First-principles data

HSE06 + SOC run on BaCaAs2 (space group P-6m2), holes finished: highest power factor normalised by the relaxation time at 300 K = 3.7 ×10¹⁰ W/(m K² s), highest power factor normalised by the relaxation time at 600 K = 13 ×10¹⁰ W/(m K² s), highest power factor normalised by the relaxation time at 900 K = 28 ×10¹⁰ W/(m K² s)
r²SCAN+rVV10 run on CsSmCdTe3 (space group No. 63) finished: one-dimensional rms displacement of Cs atoms at 0 K = 0.052 Å, one-dimensional rms displacement of Sm atoms at 0 K = 0.040 Å, one-dimensional rms displacement of Cd atoms at 0 K = 0.046 Å, one-dimensional rms displacement of Te atoms at 0 K = 0.042 Å
r2SCAN run on dysprosium vanadate (space group No. 141) finished: vib. free energy (50 K) = 72 meV/atom, vib. free energy (100 K) = 70 meV/atom, vib. free energy (200 K) = 60 meV/atom, vib. free energy (298 K) = 43 meV/atom, vib. free energy (600 K) = -44 meV/atom, vib. free energy (1000 K) = -215 meV/atom
r2SCAN run on Th2Pd2In (space group No. 127) finished: frequency-pressure slope of the highest phonon mode = 2.8 cm-1/GPa, mode Grüneisen parameter of the highest-frequency phonon = 1.90, smallest Gruneisen parameter of phonon modes at 50 cm-1 and above = 1.4, bulk modulus (K) = 107 GPa
r2SCAN run on Co5GaAl4 (space group No. 123) finished: highest phonon frequency ω_max = 430 1/cm, first moment of the normalized phonon density of states = 265 1/cm, Debye temperature from the mean phonon frequency = 509 K, largest gap in the vibrational density of states (VDOS) = 0 1/cm, E_ZPE = 49.3 meV/atom, specific heat at constant volume at 298 K = 0.458 J/g·K
r2SCAN run on BaPr2ZnO5 (space group No. 140), 300 K finished: cubic-to-harmonic force ratio in percent at classical thermal displacements = 16, percentage share of four-phonon interactions in the scattering of heat-conducting phonons = 10, percentage contribution of tunneling to thermal conductivity = 16
r2SCAN run on Cr2NiB2 (space group Immm), at 600 K finished: κ_L along a in a single 100 nm grain = 10 W/(m·K), lattice thermal conductivity κ_L of an individual 100 nm crystallite along the b axis = 10 W/(m·K), c-axis κ_ph within one 100 nm crystallite = 9.3 W/(m·K)
r2SCAN run on Zn3BeS4 (space group No. 215) (remark: signs depend on the cell's orientation) finished: d14 coefficient = 1.0 pC/N